First-principles data

Z-phase CrTaN by HSE06 => N(E) within ~0.2 eV of EF 0.269 states/eV per atom